With r2SCAN+rVV10, harmonic, we obtain for YAgS2 (P-3m1, no. 164) (element: Ag) a r2SCAN+vdW rms vibrational amplitude of Ag per Cartesian direction at 298 K of 0.202 Å.